Computed values

RhIrMnV [#47] / r²SCAN (remark: doubtful) / formation enthalpy -0.46 eV/atom
Bi$_{2}$S$_{2}$Se [#166] / PET-OMat-S+D3(BJ) (machine-learned potential) / elastic stiffness constant C$_{44}$ 18.08 GPa / Poisson's ratio (Voigt–Reuss–Hill average) 0.283
Ti$_{2}$SSe$_{3}$ [#11] / HSE06 / calculated band gap 0.45 eV
LiO$_{2}$Br [#63], fixed LiO$_{2}$Cl cell / rev-vdW-DF2 / bulk modulus B$_{0}$ 44 GPa
C$_{2}$H$_{10}$BN [#14], 3 GPa / r2SCAN+D3(BJ) / mean atomic volume 6.7 Å³/atom
Bi$_{2}$FeSrO$_{6}$ [#146], ε_[0001] = +3%, uniaxial / PBEsol+U / maximum local spin moment 4.091 μB
2H delafossite CrCuO$_{2}$ / PBEsol+DMFT / calculated band gap 2.02 eV [measured: CrCuO2 (R-3m): band gap 3.2 eV]
AlW$_{2}$TiC$_{2}$ [#194] / SCAN+rVV10 (remark: doubtful: it includes the strain energy of another functional's geometry) / formation enthalpy -0.42 eV/atom
SbOBr [#129] / HSE06+D3 / calculated smallest valence-to-conduction band gap at the same k-point 3.110 eV / harmonic mean of the directional hole effective masses 0.735 mₑ
β-NaFeO2-type ZnGeN$_{2}$, ε_[001] = +2%, uniaxial / HSE06 / calculated smallest valence-to-conduction band gap at the same k-point 3.077 eV [measured: unstrained ZnGeN2 (orthorhombic, Pna21): band gap 3.3 eV]
NdKO$_{2}$ [#166], biaxially strained by +1% in the (10$\bar{1}$0) plane / PBEsol+SOC / magnetization M 0.74 μB per atom
wurtzite MgS, from an initial WZ structure / r²SCAN / Voigt–Reuss–Hill shear modulus 21.16 GPa / isotropic Young's modulus in the Voigt–Reuss–Hill (VRH) scheme 56.89 GPa / elastic stiffness constant C$_{11}$ 92.11 GPa / elastic stiffness constant C$_{12}$ 50.92 GPa / elastic stiffness constant C$_{13}$ 43.45 GPa
Rh$_{2}$VMg [#225] / LDA / DOS within ~0.2 eV of E$_{F}$ 1.199 states/eV per atom / mean magnitude of the group velocity on the Fermi surface 1.984 10⁵ m/s / spin polarisation near the Fermi level 38.71 % / maximum local spin moment 0.416 μB
PbCdAg$_{2}$O$_{4}$ [#10] / r2SCAN+rVV10 (remark: doubtful: it includes the strain energy of another functional's geometry) / formation enthalpy -0.80 eV/atom
BiHfCa$_{2}$O$_{6}$ [#146] / PBEsol / DOS within ~0.2 eV of E$_{F}$ 0.376 states/eV per atom
Hf3Ta5N8 [Amm2] / HSE06 / mean atomic volume 10.9 Å³/atom
KInS [Cmcm] / vdW-DF (remark: doubtful: it includes the strain energy of another functional's geometry) / formation enthalpy -0.96 eV/atom
Sc$_{2}$BaB$_{2}$O$_{7}$ [#63] / HSE06 / density 3.658 g/cc / mean nearest-neighbor separation 1.671 Å / length of lattice vector a 12.66 Å / cell parameter along the b axis 8.487 Å / c-axis lattice parameter 6.099 Å / avg. NN distance at the Sc site (4 neighbors) 2.008 Å
Ru$_{3}$WHf$_{2}$Si$_{3}$ [#38] / TPSS / DOS within ~0.2 eV of E$_{F}$ 0.564 states/eV per atom
tetragonal WO$_{3}$ [#129] / PBEsol (remark: doubtful) / effective mass of electrons 0.24 mₑ [measured: WO3 (P21/c): electron mass 0.9 m_e (298 K, approximate value)]
CuMnS$_{2}$ [#166], fixed MnPdS$_{2}$ cell / MVS / calculated band gap 0.00 eV
Pd2CuIn [P4/mmm] / MACE-MPA-0 (machine-learned potential) / bulk modulus B$_{0}$ 129 GPa
CrMo$_{2}$HfN$_{4}$ [#156] / MGGAC / magnetization M 0.34 μB per atom
AlMnRuZr [#216], ε_[001] = +1.6%, uniaxial / OFR2 / magnetization M 0.50 μB per atom
PdSiS [#29] / PBEsol / bulk modulus B$_{0}$ 138 GPa
VNi2Te6 [C2/m] / HSE12s / maximum local spin moment 2.020 μB
RhNaS$_{2}$ [#166] / PBEsol / frequency of the lowest Γ-point optical mode (negative values denote imaginary frequencies) 126.9 cm-1
C$_{2}$H$_{6}$Hg [#14] / r2SCAN+D3(BJ) / effective mass of electrons 0.84 mₑ
SnZr$_{5}$N$_{8}$ [#216] / PET-OMAD-S (machine-learned potential) / frequency of the lowest Γ-point optical mode (negative values denote imaginary frequencies) 87.08 cm-1
Ni$_{3}$VSe$_{4}$ [#215] / r²SCAN / length of lattice vector a 5.397 Å / density 5.733 g/cc / mean nearest-neighbor separation 2.338 Å
In$_{2}$Cu$_{2}$Rh$_{4}$BC [#139] / PBEsol (remark: without LO-TO splitting) / highest phonon wavenumber at q = 0 (without LO–TO splitting) 725 cm-1
HgB$_{2}$GeO$_{6}$ [#148] / r²SCAN / length of lattice vector a 4.744 Å / c-axis lattice parameter 15.54 Å / density 6.430 g/cc / mean nearest-neighbor separation 1.530 Å / minimum first-shell coordination distance d$_{min}$ of O 1.377 Å / longest O–X distance (X = first-shell neighbor) 1.377 Å